Calculated properties

Li₂Ga₃AlAs₂Te₄ (Cm) by r2SCAN -> optical dielectric constant calculated with r2SCAN 8.53
MgTiSb2O8 (Cmmm) by r2SCAN -> optical dielectric constant calculated with r2SCAN 4.44
Li₁₀Au₃Zn₄GaAl₂As₁₀ (C222) by r2SCAN -> optical dielectric constant calculated with r2SCAN 12.68
Zn₃InPSe₃ (R3m) by r2SCAN -> optical dielectric constant calculated with r2SCAN 7.16
BeAlBS₄ (I-4) by r2SCAN -> optical dielectric constant calculated with r2SCAN 5.38
SrCaTa₃NbSi₈O₂₈ (P1) by r2SCAN -> optical dielectric constant calculated with r2SCAN 3.07
CsNaCaI₃Br (Pnma) by r2SCAN -> optical dielectric constant calculated with r2SCAN 3.10
MgSnAsP (I2₁2₁2₁) by r2SCAN -> optical dielectric constant calculated with r2SCAN 8.83